First-principles data

1. molybdenum monophosphide (MoP) (P-6m2, No. 187), bound O–vacancy pair, with the vacancy on the P site,: r²SCAN+rVV10 on rescaled r²SCAN geometries (remark: not checked against measurements) log₁₀ cv for 50% O trapping at 100 °C (cv in vacancies per host atom) -38.4, log₁₀ cv for 50% O trapping at 400 °C (cv in vacancies per host atom) -21.6, log₁₀ cv for 50% O trapping at 800 °C (cv in vacancies per host atom) -13.8
2. Ti2CN (I41/amd, No. 141), bound O–vacancy pair, with the vacancy on the N site,: RPBE on rescaled r²SCAN geometries (remark: not checked against measurements; the lowest interstitial has a host atom off its site, which may take a high barrier to reach; in the undisturbed crystal it would dissolve less, bind to vacancies much more strongly and perhaps move faster) log₁₀ cv for 50% O trapping at 100 °C (cv in vacancies per host atom) -65.1, log₁₀ cv for 50% O trapping at 400 °C (cv in vacancies per host atom) -36.0, log₁₀ cv for 50% O trapping at 800 °C (cv in vacancies per host atom) -22.5